Simulation summary

| Crystal | Space group | Theory | Optical reflectivity R at 450 nm [%] | Optical reflectivity R at 550 nm [%] | Optical reflectivity R at 633 nm [%] | Optical reflectivity R at 650 nm [%] |
|---|---|---|---|---|---|---|
| YScS₂ | R3m | r²SCAN | 20 | 50 | 63 | 65 |